Relaxed structures from a DFT study of these cases:
- an N vacancy with added 2 H near the interface of Si3N4 on the polar faces of GaN
- an N vacancy near the interface of Si3N4 on the polar faces of GaN

They can include metastable forms and reference structures, such as a clean host or a free molecule. Learned potentials proposed many of the starting structures, and made any amorphous part.

A periodic cell (Ga75H23N145Si50, charge +2, net moment 1 μB), relaxed in r2SCAN:
293
Lattice="11.4786 0 0 -0.4415 11.4701 0 -0.2932 -0.2245 23.9293" pbc="T T T"
H 7.257 10.288 0.03
N 10.162 1.233 0.446
N 0.034 6.633 0.549
N 9.186 4.407 0.69
N 1.688 0.433 0.847
N 6.995 1.966 0.804
N 3.84 2.716 0.842
N 0.764 3.569 0.839
N 6.133 4.983 0.768
N 2.17 8.859 0.837
N 10.542 9.636 0.79
N 4.304 11.094 0.786
N 3.059 5.78 0.873
N 8.307 7.356 0.937
N 5.27 8.082 0.901
N 7.423 10.402 1.02
Ga 8.742 2.499 1.243
Ga 10.137 7.841 1.349
Ga 9.237 10.973 1.316
Ga 6.532 0.271 1.443
Ga 0.406 1.682 1.354
Ga 5.692 3.172 1.402
Ga 10.954 4.878 1.418
Ga 4.755 6.266 1.411
Ga 1.785 7.033 1.365
Ga 0.844 10.183 1.386
Ga 3.375 0.903 1.453
Ga 2.584 4.087 1.462
Ga 7.847 5.56 1.461
Ga 3.92 9.34 1.493
Ga 7.002 8.614 1.566
N 0.361 1.742 3.338
N 8.802 2.5 3.268
N 10.974 4.835 3.344
N 10.108 7.846 3.321
N 9.226 10.934 3.305
N 6.539 0.191 3.404
N 3.478 0.946 3.407
N 5.656 3.257 3.368
N 2.574 4.003 3.409
N 7.878 5.547 3.389
N 4.817 6.32 3.389
N 1.694 7.092 3.359
N 3.914 9.363 3.418
N 0.818 10.122 3.368
N 7.008 8.61 3.476
Ga 7.017 1.993 3.941
Ga 1.685 0.45 3.978
Ga 10.099 1.235 3.981
Ga 3.902 2.732 4.016
Ga 0.808 3.509 3.989
Ga 9.22 4.261 3.966
Ga 6.099 5.026 4.005
Ga 3.026 5.808 3.973
Ga -0.048 6.604 4.014
Ga 8.357 7.333 4.013
Ga 2.127 8.863 4.019
Ga 10.536 9.644 3.974
Ga 7.462 10.427 4.003
Ga 4.348 11.157 4.049
Ga 5.232 8.084 4.055
N 7.014 1.98 5.924
N 9.229 4.263 5.929
N 3.023 5.807 5.949
N 1.692 0.454 5.961
N 10.104 1.217 5.955
N 3.901 2.739 5.974
N 0.817 3.51 5.954
N 6.109 5.024 5.957
N -0.064 6.588 5.978
N 8.346 7.334 5.978
N 5.236 8.096 6.004
N 2.138 8.875 5.978
N 10.535 9.638 5.953
N 7.463 10.407 5.971
N 4.349 11.157 6.002
Ga 7.883 5.524 6.509
Ga 6.564 0.206 6.584
Ga 3.45 0.963 6.608
Ga 0.39 1.731 6.612
Ga 8.77 2.479 6.562
Ga 5.673 3.228 6.566
Ga 2.584 4.024 6.588
Ga 10.993 4.787 6.574
Ga 4.783 6.299 6.583
Ga 1.72 7.088 6.589
Ga 10.106 7.876 6.598
Ga 7.009 8.623 6.564
Ga 3.9 9.373 6.607
Ga 0.819 10.152 6.613
Ga 9.227 10.911 6.601
N 8.768 2.478 8.525
N 5.665 3.213 8.526
N 11.01 4.799 8.54
N 7.872 5.503 8.473
N 4.792 6.292 8.544
N 1.719 7.096 8.545
N 6.561 0.183 8.558
N 3.454 0.963 8.573
N 0.403 1.733 8.598
N 2.591 4.026 8.559
N 10.079 7.898 8.61
N 7.019 8.611 8.563
N 3.907 9.354 8.559
N 0.824 10.149 8.599
N 9.23 10.911 8.574
Ga 8.31 7.281 9.002
Ga 9.238 4.263 9.076
Ga 6.095 4.986 9.111
Ga -0.046 6.606 9.133
Ga 5.237 8.078 9.134
Ga 10.105 1.23 9.184
Ga 7 1.971 9.166
Ga 3.898 2.745 9.203
Ga 0.852 3.518 9.228
Ga 3.018 5.806 9.194
Ga 2.145 8.867 9.218
Ga 7.466 10.41 9.176
Ga 4.329 11.144 9.163
Ga 1.72 0.45 9.277
Ga 10.558 9.703 9.285
N 9.236 4.341 11.016
N 10.085 1.276 11.128
N 7.005 1.972 11.144
N 6.118 4.953 11.077
N -0.072 6.684 11.065
N 5.306 8.049 11.085
N 4.298 11.102 11.108
N 3.9 2.771 11.168
N 0.845 3.563 11.236
N 3.027 5.83 11.154
N 2.171 8.851 11.184
N 7.465 10.441 11.154
N 1.752 0.47 11.272
H 8.602 8.009 11.29
N 10.626 9.848 11.336
Ga 7.872 5.608 11.453
Ga 10.985 4.895 11.63
Ga 6.485 0.184 11.714
Ga 8.779 2.566 11.677
Ga 4.827 6.25 11.705
Ga 6.974 8.712 11.746
Ga 3.954 9.297 11.745
Ga 5.665 3.198 11.776
Ga 1.701 7.075 11.821
Ga 10.256 8.049 11.791
Ga 3.519 0.986 11.854
Ga 0.373 1.744 11.851
Ga 2.62 4.072 11.925
Ga 9.158 11.056 11.894
Ga 1.003 10.167 12.031
H 0.207 1.547 13.385
N 6.108 -0.038 13.538
H 3.854 1.143 13.451
N 8.921 2.968 13.53
N 8.093 5.824 13.546
N 10.768 5.232 13.56
N 5.153 6.061 13.607
N 10.023 7.833 13.638
N 6.997 8.277 13.578
N 1.406 7.14 13.74
N 4.067 8.661 13.735
N 2.96 4.32 13.798
H 7.101 5.639 13.773
N 9.033 0.006 13.933
N 5.576 3.126 13.852
H -0.053 4.545 13.998
N 1.587 9.833 13.965
H 6.552 3.321 14.096
Si 9.185 4.56 14.053
H 4.28 9.596 14.123
Si 8.443 7.541 14.169
Si 5.487 7.617 14.212
Si -0.192 6.838 14.293
H 0.442 2.681 14.439
Si 4.563 4.629 14.369
Si 5.547 1.296 14.55
Si 2.385 8.349 14.498
H 9.337 10.994 14.495
Si 6.961 11.19 14.626
Si 8.821 1.726 14.707
N 0.534 3.446 15.113
N 7.236 1.384 15.249
Si 2.17 3.925 15.265
Si 0.894 10.615 15.257
N 1.505 0.825 15.494
N 9.189 4.365 15.718
N 10.666 10.649 15.672
N 3.36 2.745 15.83
N 4.638 0.447 15.892
N 10.091 1.858 15.888
N 5.701 7.656 15.907
N 8.476 7.883 15.859
N 6.59 10.177 15.922
N -0.388 6.792 16.019
N 4.72 4.83 16.087
Si 10.605 3.478 16.165
N 2.808 8.047 16.168
Si -0.117 0.813 16.283
Si 3.006 1.185 16.276
H 9.048 5.15 16.343
N 1.955 5.265 16.396
Si 7.036 8.605 16.467
Si 9.815 7.596 16.921
Si 4.375 7.929 16.914
N 1.29 10.037 16.89
Si 5.267 10.871 16.928
Si 4.533 3.334 16.982
H 6.419 2.055 17.064
Si 3.451 5.393 17.211
Si 0.505 5.752 17.169
Si -0.363 10.209 17.303
N 4.249 9.578 17.529
N 11.061 4.217 17.602
Si 2.509 9.177 17.614
N 5.685 2.349 17.712
H 6.812 6.05 17.838
N 2.587 1.357 17.921
N 10.307 8.925 17.944
N -0.154 0.327 17.996
N 9.393 6.437 18.086
N 4.072 6.697 18.101
N 6.849 0.12 18.171
N 3.491 3.997 18.19
N 7.089 8.769 18.163
H 2.067 0.606 18.349
N 0.602 6.753 18.589
H 8.706 2.145 18.723
Si 7.922 5.992 18.802
Si 2.671 2.728 18.942
Si 7.37 10.367 18.893
N 9.642 2.208 19.115
Si 10.055 3.885 19.057
Si 5.902 1.274 19.159
N 8.353 4.427 19.335
N 2.105 8.853 19.336
Si 10.36 0.689 19.426
Si 10.565 6.511 19.381
N 8.98 10.675 19.502
Si 6.503 8.126 19.736
Si 10.109 9.3 19.656
Si 4.28 6.275 19.836
Si 1.606 7.27 19.95
N 4.974 -0.072 19.952
N 1.3 3.027 19.965
N 3.825 2.292 20.11
N 10.931 4.974 20.071
N 5.427 4.9 20.166
N 2.566 5.86 20.267
N 7.499 6.859 20.253
N 9.895 7.771 20.318
N 4.892 7.924 20.275
N 6.641 9.756 20.325
N 6.405 2.473 20.366
Si 7.117 4.037 20.443
N 2.142 0.321 20.503
Si 1.127 4.652 20.618
N -0.029 9.892 20.601
Si 1.717 10.067 20.591
Si 3.775 0.736 20.801
Si 4.898 3.365 20.759
Si 4.778 9.736 20.813
N 10.988 0.936 21.135
Si 1.129 1.597 21.058
H -0.388 10.706 21.118
Si 8.695 7.372 21.481
H 0.162 8.233 21.523
N 0.703 7.369 21.561
N 3.135 9.878 21.681
Si 7.259 10.098 21.927
N 8.362 0.288 22.148
N 7.364 4.303 22.178
N 0.775 4.831 22.324
N 8.205 8.748 22.327
N 4.516 3.637 22.415
N 9.55 6.027 22.366
N 5.528 10.146 22.411
H 7.559 0.832 22.49
N 4.077 0.939 22.475
Si 9.802 1.259 22.503
N 1.675 2.3 22.539
N 10.121 3.034 22.523
H 5.492 6.122 22.568
Si -0.161 6.239 22.654
Si 8.97 4.396 22.841
Si 5.786 4.725 22.946
Si 3.428 2.406 23.05
Si 0.381 3.353 23.045
Si 4.05 10.828 22.966
H 1.935 8.634 23.744
H 10.178 9.395 23.697
H 5.019 7.915 23.811
H 7.957 7.285 23.855

A periodic cell (Ga75H23N145Si50, charge +3), relaxed in r2SCAN:
293
Lattice="11.4786 0 0 -0.4415 11.4701 0 -0.2932 -0.2245 23.9293" pbc="T T T"
H 7.248 10.284 0.034
N 10.159 1.23 0.446
N 0.032 6.63 0.55
N 9.184 4.404 0.693
N 1.687 0.433 0.849
N 6.993 1.966 0.808
N 3.838 2.713 0.844
N 0.762 3.566 0.841
N 6.131 4.981 0.77
N 2.169 8.857 0.834
N 10.54 9.633 0.789
N 4.302 11.092 0.788
N 3.058 5.776 0.877
N 8.305 7.354 0.941
N 5.269 8.079 0.905
N 7.418 10.4 1.022
Ga 8.74 2.498 1.242
Ga 10.136 7.838 1.346
Ga 9.234 10.972 1.309
Ga 6.529 0.271 1.44
Ga 0.403 1.679 1.352
Ga 5.69 3.171 1.403
Ga 10.952 4.875 1.417
Ga 4.754 6.263 1.409
Ga 1.785 7.031 1.36
Ga 0.843 10.182 1.379
Ga 3.374 0.902 1.453
Ga 2.582 4.083 1.461
Ga 7.846 5.558 1.461
Ga 3.918 9.338 1.49
Ga 7.001 8.612 1.568
N 0.359 1.742 3.339
N 8.8 2.503 3.273
N 10.972 4.833 3.346
N 10.107 7.846 3.324
N 9.224 10.937 3.302
N 6.536 0.195 3.405
N 3.477 0.947 3.41
N 5.656 3.259 3.373
N 2.573 4.002 3.411
N 7.878 5.549 3.395
N 4.817 6.317 3.392
N 1.695 7.091 3.358
N 3.912 9.364 3.418
N 0.818 10.123 3.365
N 7.007 8.61 3.484
Ga 7.016 1.995 3.94
Ga 1.685 0.452 3.971
Ga 10.097 1.237 3.977
Ga 3.902 2.733 4.016
Ga 0.807 3.507 3.985
Ga 9.218 4.262 3.966
Ga 6.1 5.026 4.006
Ga 3.026 5.805 3.966
Ga -0.045 6.601 4.005
Ga 8.356 7.333 4.01
Ga 5.226 8.083 4.046
Ga 2.124 8.863 4.01
Ga 10.535 9.649 3.961
Ga 7.461 10.433 3.99
Ga 4.347 11.158 4.045
N 7.014 1.986 5.93
N 9.226 4.269 5.938
N 10.536 9.649 5.944
N 1.693 0.458 5.961
N 10.102 1.222 5.957
N 3.905 2.742 5.979
N 0.816 3.51 5.956
N 6.115 5.027 5.968
N 3.026 5.804 5.95
N -0.058 6.583 5.974
N 8.348 7.342 5.994
N 5.226 8.095 6.001
N 2.133 8.876 5.975
N 7.461 10.418 5.964
N 4.348 11.16 6.003
Ga 7.885 5.526 6.514
Ga 6.993 8.641 6.528
Ga 6.562 0.212 6.577
Ga 3.449 0.966 6.603
Ga 0.388 1.732 6.607
Ga 8.77 2.483 6.564
Ga 5.674 3.232 6.569
Ga 2.583 4.022 6.582
Ga 10.993 4.784 6.572
Ga 4.783 6.296 6.577
Ga 1.725 7.087 6.577
Ga 10.128 7.884 6.563
Ga 3.892 9.377 6.594
Ga 0.819 10.158 6.602
Ga 9.225 10.917 6.59
N 8.769 2.493 8.535
N 5.674 3.227 8.54
N 11.008 4.793 8.544
N 7.886 5.547 8.508
N 4.795 6.286 8.549
N 1.724 7.091 8.54
N 6.997 8.63 8.54
N 6.559 0.187 8.56
N 3.455 0.967 8.576
N 0.4 1.729 8.599
N 2.588 4.021 8.561
N 10.109 7.906 8.594
N 3.896 9.358 8.552
N 0.822 10.151 8.595
N 9.224 10.912 8.569
Ga 8.33 7.343 8.848
Ga 9.235 4.281 9.09
Ga 6.119 4.999 9.114
Ga -0.036 6.592 9.117
Ga 5.221 8.08 9.103
Ga 10.101 1.231 9.181
Ga 7.004 1.973 9.163
Ga 3.901 2.748 9.198
Ga 0.849 3.51 9.227
Ga 3.016 5.797 9.178
Ga 2.135 8.865 9.203
Ga 7.463 10.413 9.162
Ga 4.327 11.146 9.153
Ga 1.719 0.449 9.268
Ga 10.556 9.706 9.265
N 9.226 4.359 11.027
N 10.077 1.249 11.13
N 7.012 1.951 11.146
N 6.161 4.976 11.088
N -0.04 6.638 11.053
H 8.145 7.256 11.059
N 5.252 8.035 11.065
N 7.473 10.371 11.149
N 4.296 11.09 11.103
N 3.908 2.767 11.171
N 0.844 3.538 11.242
N 3.033 5.803 11.157
N 2.147 8.834 11.178
N 1.743 0.45 11.269
N 10.576 9.794 11.32
Ga 4.819 6.235 11.646
Ga 6.486 0.159 11.713
Ga 8.787 2.556 11.684
Ga 10.987 4.863 11.658
Ga 7.882 5.531 11.673
Ga 6.89 8.686 11.739
Ga 3.921 9.294 11.723
Ga 5.677 3.186 11.762
Ga 1.725 7.049 11.825
Ga 10.424 8.014 11.845
Ga 3.516 0.974 11.853
Ga 0.365 1.722 11.857
Ga 2.615 4.047 11.929
Ga 9.141 11.035 11.914
Ga 1.004 10.161 12.035
H 3.837 1.121 13.443
H 0.204 1.521 13.388
N 6.117 -0.065 13.536
N 8.924 2.958 13.531
N 10.775 5.2 13.576
H 6.271 5.757 13.6
N 8.065 5.785 13.575
N 5.242 6.001 13.608
N 9.993 7.805 13.625
N 6.977 8.241 13.556
N 1.381 7.129 13.734
N 4.04 8.612 13.724
N 2.951 4.349 13.806
N 9.042 -0.016 13.927
N 5.583 3.106 13.851
H -0.048 4.517 14.015
N 1.58 9.819 13.961
H 6.557 3.324 14.096
Si 9.146 4.565 14.072
H 4.247 9.551 14.111
Si 8.405 7.433 14.156
Si 5.481 7.657 14.233
Si -0.213 6.799 14.3
Si 4.542 4.527 14.413
H 0.447 2.659 14.454
Si 2.354 8.329 14.51
H 9.349 10.978 14.497
Si 5.571 1.27 14.558
Si 6.974 11.168 14.627
Si 8.83 1.718 14.704
N 0.534 3.425 15.127
N 7.247 1.363 15.245
Si 2.155 3.926 15.281
Si 0.893 10.608 15.257
N 1.512 0.817 15.487
N 9.184 4.343 15.733
N 10.666 10.644 15.664
N 3.371 2.751 15.816
N 8.462 7.849 15.843
N 4.644 0.443 15.886
N 10.093 1.844 15.886
N 5.69 7.651 15.91
N 6.591 10.157 15.918
N -0.397 6.78 16.019
N 4.727 4.825 16.1
Si 10.599 3.466 16.174
N 2.801 8.034 16.168
Si -0.114 0.805 16.285
Si 3.011 1.186 16.266
H 9.017 5.114 16.368
N 1.95 5.264 16.401
Si 7.043 8.588 16.471
Si 9.799 7.58 16.916
Si 4.365 7.924 16.924
N 1.282 10.022 16.884
Si 5.27 10.861 16.931
Si 4.533 3.328 17.002
H 6.426 2.055 17.075
Si 3.443 5.387 17.223
Si 0.495 5.743 17.178
Si -0.374 10.196 17.297
N 4.239 9.573 17.522
N 11.063 4.207 17.608
Si 2.498 9.172 17.622
N 5.684 2.339 17.717
H 6.808 6.038 17.842
N 2.584 1.361 17.907
N 10.29 8.914 17.933
N -0.153 0.315 17.992
N 9.388 6.424 18.087
N 4.07 6.69 18.105
N 6.843 0.11 18.169
N 3.482 3.989 18.193
N 7.085 8.758 18.164
H 2.057 0.608 18.327
N 0.596 6.75 18.589
H 8.7 2.138 18.738
Si 7.918 5.98 18.808
Si 2.666 2.718 18.948
Si 7.367 10.358 18.894
N 9.644 2.199 19.11
Si 10.054 3.877 19.064
Si 5.896 1.263 19.167
N 8.352 4.416 19.34
N 2.102 8.847 19.336
Si 10.359 0.681 19.426
Si 10.56 6.505 19.384
N 8.977 10.669 19.497
Si 6.501 8.116 19.742
Si 10.102 9.292 19.652
Si 4.279 6.267 19.847
N 4.971 -0.085 19.952
N 1.3 3.02 19.97
Si 1.6 7.264 19.953
N 3.834 2.278 20.1
N 10.931 4.969 20.074
N 5.424 4.889 20.165
N 2.562 5.854 20.265
N 7.495 6.849 20.257
N 9.889 7.765 20.317
N 4.889 7.916 20.277
N 6.639 9.747 20.326
N 6.406 2.462 20.371
Si 7.117 4.026 20.448
N 2.138 0.317 20.498
Si 1.126 4.646 20.622
N -0.033 9.886 20.592
Si 1.712 10.063 20.591
Si 3.772 0.724 20.802
Si 4.897 3.355 20.762
Si 4.774 9.727 20.817
N 10.985 0.929 21.135
Si 1.126 1.589 21.062
H -0.395 10.697 21.113
Si 8.692 7.366 21.485
H 0.158 8.229 21.522
N 0.699 7.364 21.56
N 3.13 9.874 21.68
Si 7.256 10.091 21.93
N 8.359 0.282 22.147
N 7.361 4.297 22.181
N 0.774 4.826 22.327
N 8.201 8.741 22.33
N 4.512 3.63 22.415
N 9.548 6.022 22.368
N 5.524 10.139 22.412
H 7.555 0.829 22.48
N 4.073 0.934 22.475
Si 9.798 1.255 22.502
N 1.672 2.294 22.542
N 10.119 3.03 22.523
H 5.487 6.117 22.567
Si -0.163 6.234 22.655
Si 8.968 4.392 22.842
Si 5.783 4.72 22.947
Si 0.378 3.348 23.047
Si 4.047 10.823 22.967
Si 3.425 2.401 23.051
H 1.936 8.632 23.741
H 10.176 9.391 23.697
H 5.02 7.913 23.814
H 7.954 7.286 23.859

A periodic cell (Ga75H23N145Si50, net moment 1 μB), relaxed in r2SCAN:
293
Lattice="11.4786 0 0 -0.4415 11.4701 0 -0.2932 -0.2245 23.9293" pbc="T T T"
H 7.237 10.309 0.019
N 10.166 1.231 0.439
N 0.037 6.63 0.543
N 9.187 4.402 0.683
N 1.688 0.432 0.835
N 6.994 1.964 0.78
N 3.839 2.714 0.838
N 0.765 3.564 0.836
N 6.132 4.98 0.758
N 3.055 5.776 0.85
N 2.168 8.857 0.825
N 10.544 9.635 0.775
N 4.302 11.094 0.783
N 8.306 7.355 0.92
N 5.263 8.081 0.882
N 7.419 10.407 1.007
Ga 8.739 2.494 1.243
Ga 10.137 7.841 1.341
Ga 9.237 10.971 1.308
Ga 6.529 0.277 1.444
Ga 0.406 1.678 1.36
Ga 5.694 3.168 1.399
Ga 10.956 4.875 1.414
Ga 4.749 6.263 1.4
Ga 1.788 7.031 1.365
Ga 0.845 10.183 1.385
Ga 3.371 0.903 1.457
Ga 2.586 4.088 1.464
Ga 7.847 5.56 1.451
Ga 6.998 8.616 1.547
Ga 3.916 9.339 1.488
N 0.361 1.742 3.336
N 8.799 2.496 3.253
N 10.976 4.833 3.329
N 1.697 7.092 3.348
N 10.111 7.847 3.3
N 9.227 10.938 3.284
N 6.532 0.198 3.392
N 3.473 0.947 3.405
N 5.653 3.253 3.355
N 2.573 4.005 3.405
N 7.876 5.544 3.368
N 4.81 6.318 3.366
N 7.002 8.614 3.45
N 3.908 9.366 3.404
N 0.819 10.123 3.358
Ga 1.683 0.449 3.992
Ga 10.096 1.235 3.988
Ga 7.015 1.996 3.952
Ga 3.901 2.733 4.026
Ga 0.808 3.51 3.999
Ga 9.22 4.258 3.956
Ga 6.092 5.026 3.995
Ga 3.025 5.809 3.986
Ga -0.048 6.601 4.009
Ga 8.354 7.335 3.994
Ga 5.225 8.082 4.041
Ga 2.124 8.863 4.025
Ga 10.535 9.648 3.969
Ga 7.461 10.433 3.988
Ga 4.345 11.156 4.054
N 7.011 1.987 5.92
N 9.234 4.257 5.895
N 6.095 5.024 5.927
N 8.342 7.339 5.931
N 10.533 9.647 5.927
N 7.464 10.426 5.933
N 1.688 0.454 5.964
N 10.101 1.222 5.951
N 3.898 2.74 5.975
N 0.815 3.512 5.955
N 3.021 5.809 5.95
N -0.062 6.581 5.953
N 5.221 8.093 5.969
N 2.133 8.875 5.975
N 4.346 11.155 5.997
Ga 7.881 5.521 6.482
Ga 6.998 8.637 6.524
Ga 6.566 0.208 6.592
Ga 3.448 0.961 6.621
Ga 0.385 1.734 6.626
Ga 8.768 2.489 6.576
Ga 5.672 3.238 6.581
Ga 2.581 4.028 6.604
Ga 10.981 4.791 6.585
Ga 4.788 6.302 6.596
Ga 1.71 7.087 6.604
Ga 10.104 7.876 6.578
Ga 3.901 9.365 6.619
Ga 0.809 10.149 6.63
Ga 9.223 10.911 6.607
N 7.872 5.497 8.381
N 8.762 2.492 8.531
N 5.66 3.222 8.531
N 10.991 4.802 8.543
N 4.8 6.296 8.546
N 10.092 7.905 8.533
N 6.988 8.664 8.451
N 6.556 0.194 8.551
N 3.449 0.962 8.576
N 0.4 1.74 8.601
N 2.582 4.032 8.566
N 1.708 7.093 8.55
N 3.909 9.347 8.562
N 0.818 10.147 8.603
N 9.23 10.917 8.567
Ga 8.29 7.333 8.977
Ga 9.197 4.303 9.096
Ga 6.135 5.003 9.13
Ga 10.095 1.237 9.191
Ga 6.994 1.974 9.182
Ga 3.893 2.749 9.212
Ga 0.834 3.533 9.243
Ga 3.023 5.817 9.209
Ga -0.075 6.621 9.155
Ga 5.278 8.085 9.156
Ga 2.146 8.865 9.231
Ga 7.459 10.4 9.183
Ga 4.33 11.14 9.17
Ga 1.711 0.446 9.29
Ga 10.543 9.678 9.308
H 7.643 6.82 10.372
N 9.171 4.387 11.043
N 10.073 1.301 11.133
N 6.086 4.913 11.093
N -0.145 6.719 11.077
N 5.403 8.048 11.099
N 7.461 10.421 11.143
N 4.294 11.092 11.109
N 6.993 1.953 11.157
N 3.868 2.754 11.173
N 0.816 3.583 11.245
N 3.011 5.848 11.164
N 2.198 8.848 11.19
N 1.737 0.462 11.281
N 10.619 9.824 11.343
Ga 10.934 4.931 11.633
Ga 7.808 5.665 11.62
Ga 6.499 0.132 11.712
Ga 8.758 2.594 11.688
Ga 4.84 6.265 11.695
Ga 9.89 8.031 11.74
Ga 7.308 8.522 11.713
Ga 4.019 9.259 11.731
Ga 5.642 3.18 11.766
Ga 1.635 7.091 11.811
Ga 9.156 11.041 11.838
Ga 3.51 0.963 11.851
Ga 0.361 1.751 11.85
Ga 2.604 4.088 11.917
Ga 0.969 10.127 12.015
H 0.207 1.565 13.389
N 6.097 -0.055 13.542
H 3.872 1.137 13.457
N 8.917 2.96 13.56
N 10.751 5.226 13.588
N 5.134 6.072 13.616
N 7.006 8.309 13.648
N 1.406 7.123 13.749
N 10.02 7.838 13.674
N 4.072 8.652 13.744
N 2.96 4.304 13.8
N 8.074 5.796 13.772
N 9.022 0 13.941
N 5.569 3.116 13.857
H -0.053 4.547 13.99
H 7.1 5.598 14.026
N 1.597 9.815 13.973
H 6.551 3.309 14.08
Si 9.188 4.539 14.128
H 4.276 9.598 14.107
Si 8.445 7.539 14.213
Si 5.51 7.629 14.209
Si -0.207 6.852 14.286
H 0.447 2.67 14.443
Si 4.566 4.634 14.357
Si 5.544 1.284 14.538
Si 2.394 8.33 14.487
H 9.325 10.969 14.472
Si 6.953 11.161 14.618
Si 8.816 1.699 14.714
N 0.548 3.417 15.138
N 7.227 1.363 15.256
Si 2.177 3.913 15.264
Si 0.904 10.588 15.26
N 1.51 0.801 15.5
N 10.678 10.619 15.689
N 3.359 2.731 15.841
N 9.213 4.307 15.79
N 4.636 0.435 15.904
N 10.097 1.826 15.901
N 5.706 7.641 15.924
N 8.491 7.9 15.909
N 6.585 10.174 15.942
N -0.378 6.78 16.036
N 4.723 4.817 16.088
Si 10.633 3.437 16.194
N 2.815 8.035 16.178
Si -0.111 0.784 16.278
Si 3.009 1.168 16.277
H 9.091 5.115 16.388
N 1.965 5.252 16.403
Si 7.037 8.598 16.47
Si 9.831 7.589 16.933
Si 4.382 7.919 16.915
N 1.306 10.033 16.907
Si 5.267 10.861 16.927
Si 4.537 3.322 16.976
H 6.412 2.034 17.051
Si 3.462 5.383 17.208
Si 0.515 5.741 17.169
Si -0.346 10.193 17.315
N 4.256 9.567 17.546
N -0.384 4.194 17.628
Si 2.52 9.162 17.614
N 5.693 2.34 17.713
H 6.826 6.042 17.844
N 2.587 1.348 17.925
N -0.144 0.312 18.006
N 10.334 8.91 17.971
N 9.411 6.427 18.105
N 4.076 6.685 18.11
N 6.859 0.114 18.182
N 3.504 3.989 18.196
N 7.088 8.763 18.176
H 2.053 0.603 18.346
N 0.617 6.734 18.604
H 8.736 2.135 18.676
Si 7.936 5.986 18.808
Si 2.675 2.722 18.937
Si 7.375 10.357 18.897
N 9.647 2.198 19.124
Si 10.069 3.877 19.063
Si 5.915 1.267 19.155
N 8.363 4.418 19.342
N 2.111 8.842 19.347
Si 10.366 0.678 19.425
Si 10.579 6.503 19.392
N 8.985 10.664 19.515
Si 6.508 8.12 19.738
Si 10.121 9.292 19.669
Si 4.286 6.267 19.835
N 4.98 -0.076 19.956
N 1.305 3.02 19.968
Si 1.617 7.259 19.955
N 3.822 2.289 20.115
N 10.936 4.966 20.087
N 5.436 4.893 20.168
N 2.577 5.85 20.281
N 7.505 6.854 20.259
N 9.908 7.763 20.333
N 4.899 7.915 20.285
N 6.644 9.75 20.333
N 6.406 2.466 20.368
Si 7.122 4.028 20.441
N 2.147 0.312 20.508
Si 1.135 4.644 20.621
N -0.021 9.882 20.625
Si 1.724 10.057 20.596
Si 3.78 0.733 20.798
Si 4.901 3.359 20.755
Si 4.785 9.732 20.814
N 10.994 0.93 21.137
Si 1.135 1.591 21.057
H -0.378 10.7 21.137
Si 8.701 7.366 21.483
H 0.178 8.226 21.533
N 0.715 7.359 21.57
N 3.141 9.871 21.686
Si 7.265 10.092 21.929
N 8.367 0.283 22.15
N 7.368 4.295 22.176
N 0.781 4.823 22.328
N 8.211 8.743 22.328
N 4.518 3.632 22.411
N 9.553 6.019 22.367
N 5.532 10.144 22.415
H 7.569 0.821 22.511
N 4.081 0.936 22.473
Si 9.808 1.255 22.503
N 1.679 2.295 22.538
N 10.126 3.03 22.518
H 5.499 6.116 22.558
Si -0.155 6.231 22.656
Si 8.974 4.39 22.839
Si 5.789 4.718 22.94
Si 3.43 2.402 23.048
Si 0.385 3.345 23.045
Si 4.053 10.826 22.966
H 1.932 8.63 23.733
H 10.184 9.396 23.683
H 7.958 7.286 23.839
H 5.006 7.916 23.791
